First-principles data

DFT (PBEsol) gives a neutral Au vacancy (7-fold site) in SrAu3Sn3 (Pmmn) (28-atom cell, from the pure elements) a defect formation energy of 0.92 eV.
PET-MAD-S 1.6 (machine-learned potential) gives a neutral carbon-on-nitrogen antisite (C_N) in Nb₂Zr₂CN (#99) (24-atom supercell, referenced to the pure elements) a defect formation energy of 0.93 eV.
optPBE-vdW predicts that a neutral gallium interstitial (Gaᵢ) in Ga₂PSb (#1) (24-atom supercell, referenced to the pure elements) (remark: doubtful: it includes the strain energy of another functional's geometry) has a defect formation energy of 2.28 eV.
PET-OMat-S (machine-learned potential) gives a neutral Ni vacancy (site 1 of 2) in Ni (R-3m) (27-atom cell, from the pure elements) a defect formation energy of 1.47 eV.
DFT (PBEsol) gives a neutral tellurium-on-aluminum antisite (Te_Al) in AlCsTe₃ (#14) (40-atom supercell, referenced to the pure elements) a defect formation energy of 2.36 eV.
r²SCAN+SOC gives a neutral aluminum vacancy (V_Al) in Al₂Pt₃Ca (#191) (36-atom supercell, referenced to the pure elements) (remark: doubtful: it includes the strain energy of another functional's geometry) a defect formation energy of 2.51 eV.
SCAN+rVV10 predicts that a neutral S vacancy in a sheet of HfSn2S2Se4 (27-atom cell, from the pure elements) (remark: doubtful: it includes the strain energy of another functional's geometry) has a defect formation energy of 1.33 eV.
MS-B86bl predicts that a neutral cobalt interstitial (Coᵢ) in Al₅CoSc₃ (#38) (36-atom supercell, referenced to the pure elements) (remark: doubtful: it includes the strain energy of another functional's geometry) has a defect formation energy of 0.73 eV.
r2SCAN meta-GGA predicts that a neutral Sb vacancy (site 1 of 8) in InGa5Al2Sb8 (P1) (32-atom cell, from the pure elements) has a defect formation energy of 3.14 eV.
mBEEF gives a neutral Te vacancy (6-fold site) in NbTe5 (Cmcm) (36-atom cell, Nb-rich) (remark: doubtful: it includes the strain energy of another functional's geometry) a defect formation energy of 0.17 eV.
HSE06 hybrid DFT predicts that a neutral Pt-on-Ti antisite (13-fold site) in Ti6PtGe2 (P-62m) (27-atom cell, from the pure elements) (remark: doubtful: it includes the strain energy of another functional's geometry) has a defect formation energy of 0.08 eV.
HSE06 hybrid DFT predicts that a neutral lanthanum vacancy (V_La) (next to 10 Pt and 8 Zn) in Zn₅Pt₅La₂ (#47) (24-atom supercell, referenced to the pure elements) (remark: doubtful: it includes the strain energy of another functional's geometry) has a defect formation energy of 4.89 eV.
r²SCAN+rVV10 gives a neutral aluminum-on-copper antisite (Al_Cu) (next to 4 Al, 6 Cu and 2 Ti) in AlCu₂Ti (#10) (36-atom supercell, referenced to the pure elements) (remark: doubtful: it includes the strain energy of another functional's geometry) a defect formation energy of -0.61 eV.
r²SCAN+SOC gives a neutral B interstitial in Ca2PdZn7 (P-4m2) (30-atom cell, from the pure elements) (remark: doubtful: it includes the strain energy of another functional's geometry) a defect formation energy of 1.42 eV.
PET-OMAD-S (machine-learned potential) predicts that a neutral tin-on-magnesium antisite (Sn_Mg) (next to 12 Mg) in SnYMg₁₄ (#187) (32-atom supercell, referenced to the pure elements) has a defect formation energy of -0.43 eV.
SevenNet-0 (machine-learned potential) predicts that a neutral carbon vacancy (V_C) (site 2 of 2) in AlZr₄C₃ (#194) (48-atom supercell, referenced to the pure elements) has a defect formation energy of 2.01 eV.
DFT (PBEsol) predicts that a neutral nickel-on-titanium antisite (Ni_Ti) in Zn₅NiTi₂ (#139) (32-atom supercell, referenced to the pure elements) has a defect formation energy of 0.46 eV.
MACE-MPA-0 (machine-learned potential) gives a neutral molybdenum-on-tungsten antisite (Mo_W) in Mo₇W (#123) (32-atom host supercell, W-rich regime) a defect formation energy of 0.00 eV.
DFT-LDA gives a neutral Ag-on-Au antisite (site 3 of 4) in Au9AgIn2 (P4/mmm) (24-atom cell, from the pure elements) (remark: doubtful: it includes the strain energy of another functional's geometry) a defect formation energy of 0.00 eV.
DFT-LDA predicts that a neutral oxygen interstitial (Oᵢ) in Au₂Ba₅O₈ (#139) (30-atom supercell, referenced to the pure elements) (remark: doubtful: it includes the strain energy of another functional's geometry) has a defect formation energy of 0.26 eV.
MACE-MPA-0 (machine-learned potential) predicts that a neutral tungsten-on-hafnium antisite (W_Hf) (site 2 of 3) in W₃Hf₃C₄Si₂ (#156) (48-atom supercell, referenced to the pure elements) has a defect formation energy of 1.41 eV.
PET-OMat-S (machine-learned potential) gives a neutral iron vacancy (V_Fe) in Al₅Fe (#140) (24-atom host supercell, Al-rich regime) a defect formation energy of 0.80 eV.
DFT-LDA gives a neutral scandium vacancy (V_Sc) in SnScO₂ (#166) (28-atom supercell, referenced to the pure elements) (remark: doubtful: it includes the strain energy of another functional's geometry) a defect formation energy of 9.59 eV.
r²SCAN+SOC gives a neutral As-on-N antisite in In2Al2NAs3 (Amm2) (32-atom cell, from the pure elements) (remark: doubtful: it includes the strain energy of another functional's geometry) a defect formation energy of -0.93 eV.
rev-vdW-DF2 gives a neutral scandium vacancy (V_Sc) (site 3 of 3) in Ni₄PtSc₅ (#123) (40-atom supercell, referenced to the pure elements) (remark: doubtful: it includes the strain energy of another functional's geometry) a defect formation energy of 2.96 eV.
r2SCAN meta-GGA predicts that a neutral palladium vacancy (V_Pd) (site 1 of 3) in Pd₅Zr₃ (#123) (32-atom host supercell, Zr-rich regime) has a defect formation energy of 1.23 eV.
r²SCAN+D3(BJ)-ATM gives a neutral O vacancy in YAlO2S (P4mm) (40-atom cell, from the pure elements) a defect formation energy of 6.65 eV.
DFT (PBEsol) gives a neutral Te vacancy (site 1 of 2) in Y6SbTe3S2 (C2/m) (36-atom cell, from the pure elements) a defect formation energy of 3.52 eV.
r²SCAN+SOC gives a neutral gallium vacancy (V_Ga) (next to 4 As) in Ga₈P₃As₃Sb₂ (#38) (32-atom supercell, referenced to the pure elements) (remark: doubtful: it includes the strain energy of another functional's geometry) a defect formation energy of 3.36 eV.
DFT (PBEsol) predicts that a neutral rhodium vacancy (V_Rh) in Bi₂Rh₃S₂ (#166) (28-atom supercell, referenced to the pure elements) has a defect formation energy of 0.31 eV.
r²SCAN+D3(BJ) predicts that a neutral palladium-on-rhodium antisite (Pd_Rh) in Ga₂PdRhLa (#129) (30-atom supercell, referenced to the pure elements) has a defect formation energy of 0.23 eV.
PBEsol+D3 predicts that a neutral hydrogen interstitial (Hᵢ) in Engel's salt (KMgH₉C₂O₁₀) (46-atom supercell, referenced to the pure elements) (remark: doubtful: it includes the strain energy of another functional's geometry) has a defect formation energy of 2.30 eV.